At the r²SCAN+rVV10 level, ZnAlAsSe in R3m shows a r2SCAN Boltzmann-transport lattice thermal conductivity κ$_{l}$ along the best-conducting direction at 300 K of 20.52 W m-1 K-1.